Simulation summary

Within r²SCAN, an In atom (with a share of the trapped electrons; neighbours O at 2.17, 2.17, 2.25 and 2.33 Å; nearest metal In at 2.91 Å; 2.66 Å from the defect) at an O vacancy holding one H (charge -1; as H on metal; the missing O was bonded to 3 In and 1 Ga; nearest metals In at 1.9 Å, In at 2.0 Å, Ga at 2.1 Å, In at 2.7 Å and Ga at 3.7 Å) in a-In-Ga-O (cation ratio In:Ga = 3:1) (remark: a learned potential made the glass; it may ionize in a larger cell; metals trap two of the electrons, and in HSE06 such forms are almost never as stable as charge +1) is found to have a gain of s electrons in the atom's sphere (relative to the same atom without the defect) of 0.12. Within r²SCAN, an In atom (with a share of the trapped electrons; neighbours O at 2.08, 2.10, 2.17 and 2.27 Å; nearest metal In at 2.77 Å; 3.09 Å from the defect) at interstitial H (charge -1; as a hydroxyl; nearest metals Zn at 2.4 Å, Zn at 2.5 Å, In at 2.7 Å, In at 2.8 Å and In at 3.0 Å) in a-In-Zn-O (cation ratio In:Zn = 2:1) (remark: a learned potential made the glass; metals trap two of the electrons, and in HSE06 such forms are almost never as stable as charge +1; includes a lasting rearrangement of the glass) is found to have a gain of s electrons in the atom's sphere (relative to the same atom without the defect) of 0.07.